Computed values

crystal	space group	case	theory	remark	conduction-band effective mass [m₀]	experimental value
Al3PAs2	C222_1, orthorhombic	-	PBE	doubtful	0.33	-
Mo4S3Se4Te	P3m1, trigonal	-	r2SCAN	-	0.56	-
BaPbSn2O6	Pmm2, orthorhombic	+2% (100) biaxial strain	PBE	-	0.21	-
cubic CsPbBr3	Pm-3m	-	PBEsol	-	0.19	-
ScInN2	R-3m, rhombohedral	+0.8% uniaxial strain parallel to [0001]	PBEsol	-	0.68	-
KCNSe	Pbcm, orthorhombic	-	PBEsol	-	0.81	-
19H-SiC	P3m1	+1% biaxial strain in the (10-10) plane	PBE	-	0.40	unstrained SiC (phase not stated): electron mass = 0.6 m_e (mean value)
LiCl (lithium chloride)	P6_3mc, hexagonal	-	PBE	-	0.52	-